Simulation summary

Crystal; Symmetry; Functional; Result
ZnN4H8Cl2; C2/m; r2SCAN+rVV10; "average Zn vibrational frequency ωav 141 1/cm; average N vibrational frequency ωav 648 1/cm; average H vibrational frequency ωav 1802 1/cm; average Cl vibrational frequency ωav 141 1/cm"
Zn2SeS; P-4m2, tetragonal; DFT-r2SCAN; "average Zn vibrational frequency ωav 149 1/cm; average Se vibrational frequency ωav 167 1/cm; average S vibrational frequency ωav 267 1/cm"